solid Hf(hmds)(C5H5)Cl2, hypothetical molecular crystal, P-1, primitive cell containing 2 f.u., structure prototype: the Ti analog / rev-vdW-DF2 / mean Hf-Cl bond length: 2.381 Å / mean Hf-N bond length: 2.023 Å / mean Hf-C bond length: 2.501 Å / shortest intermolecular C-C contact: 3.24 Å / shortest intermolecular Cl-H contact: 2.80 Å / shortest intermolecular H-H contact: 2.24 Å
β-Ga2O3, point defect C_i, N↑ − N↓ equivalent to 1 μB at q = -1 and 0 μB at q = -2 / HISS (remark: such barriers missed their lab check, and real ones can be far lower) / classical capture barrier from the configuration-coordinate curves (electron capture at charge -1): 0.03 eV / Marcus capture barrier (electron capture at charge -1): 0.03 eV
bond scission step NH2N* → NH2* + N* on the Mo/N-terminated (001) facet of β-Mo2N / r2SCAN+rVV10//rev-vdW-DF2 (remark: the same calculation in rev-vdW-DF2 missed its lab check) / activation barrier from the adsorbed reactant: 0.27 eV
CH3C(C)CHC(C)CH3* → CH3C(C)CHC(C)CH2* + H* on Ru(0001) precovered with 3.9 O/nm², surface cell area 1.02 nm² / rev-vdW-DF2 (remark: this method missed its lab check on clean surfaces' barriers; the layer rearranges into a higher form than its reference, and a lower one may exist) / activation barrier from the adsorbed reactant: 1.05 eV / reverse activation barrier from the separately adsorbed products: 0.54 eV / energy of the transition state less that on the clean surface, both relative to the gas: 0.77 eV